Calculated properties

The reaction Si-CH3 + CH3OH → Si-OCH3 + CH4 of one molecule with one Si-CH3 bond in porous organosilicate glass (SiCOH) with a CH3:Si ratio of 2:3 (Si$_{27}$C$_{18}$O$_{45}$H$_{54}$ model) (at one 1.85 Å bond picked for a low product, with the attacked Si bonded to 3 O and 1 C, and the leaving C to 3 H and 1 Si at angles of 111°, 111° and 112° to the bond, with the molecule beside it, before it reacts) was studied in r²SCAN+rVV10 (remark: the glass is a bond-switching model), where its Si–C distance (attacked atom to leaving atom) equals 1.84 Å, its Si···O separation of the attacked centre and the guest molecule's O equals 3.79 Å, its r(O_mol···H_transferred) equals 0.97 Å and its distance of the transferred hydrogen atom from the leaving carbon atom equals 3.25 Å.
The reaction Si-C + CH3OH → Si-OCH3 + H-C of one molecule with one Si-C bond in amorphous SiOCN with 11% H (modelled as Si40O40N18C10H14) (at one 1.91 Å bond picked for a low transition state, with the attacked Si bonded to 1 O and 3 C, and the leaving C to 4 Si at angles of 106°, 107° and 122° to the bond, in the product) was studied in r²SCAN+rVV10 (remark: the glass is a bond-switching model), where its Si–C distance (attacked atom to leaving atom) equals 3.24 Å, its Si···O separation of the attacked centre and the guest molecule's O equals 1.65 Å, its r(O_mol···H_transferred) equals 1.86 Å and its distance of the transferred hydrogen atom from the leaving carbon atom equals 1.09 Å.